| crystal | space group | case | functional | remark | result |
|---|---|---|---|---|---|
| the aqueous half-reaction [Cu(H3SiO4)(H2O)5]⁺ + e⁻ ⇌ [Cu(H3SiO4)(H2O)] + 4 H2O | - | ligand, in any protonation state: silicate | r²SCAN-D4/SMD//B3LYP-D4 with 12 explicit outer waters | the method's mean absolute error on like measurements is 0.30 V | E°_red (vs. SHE) -0.07 V |
| zinc-blende AlP | F-43m | Co on Al's site, charge -1, 3 unpaired electrons, no free-carrier scattering | HSE06 (partly with r²SCAN force constants) + T-matrix and Boltzmann transport | the same calculation in r2SCAN missed its lab check on dopants that give free carriers; the defect's scattering is probably a little low; leaves out scattering by the defect's spin or reorientation | 300 K lattice thermal conductivity at a defect density of 1E17 cm-3 105 W/m·K; lattice component of the thermal conductivity at 300 K with 1 × 10¹⁸ defects per cm³ 104 W/m·K; phononic thermal conductivity at 300 K with 1 × 10¹⁹ defects per cubic centimetre 96.9 W/m·K; lattice thermal conductivity κL (300 K, 1e20 defects/cm³) 64.4 W/m·K; phonon thermal conductivity at 300 K and a defect density of 1 × 10²¹ cm⁻³ 26.2 W/m·K |